Calculated properties

ferroelectric Pca2_1 Hf0.5Zr0.5O2(001) film sandwiched between Mo(110) electrodes under short-circuit conditions, 8 cation planes thick, ordered alloy, bcc Mo strained to fit the film, abrupt single-domain model, polarization counted from cubic fluorite, with 1/2 O removed for each outermost cation at its top interface, polarized away from the top interface | LDA on r2SCAN+rVV10 geometries (remark: not checked against measurements) | out-of-plane electric field in the film (negative when opposite to the polarization) -0.3 MV/cm
ferroelectric Pca2_1 Hf0.5Zr0.5O2(001) film sandwiched between W(110) electrodes under short-circuit conditions, 8 cation layers thick, ordered alloy, bcc W strained to match the film, abrupt single-domain model, polarization referenced to cubic fluorite, top interface with all outermost cations replaced by Y and 1/2 O removed per outermost cation, polarization pointing toward that interface | r2SCAN+rVV10 (remark: not checked against measurements) | out-of-plane electric field in the film (negative when opposite to the polarization) -2.3 MV/cm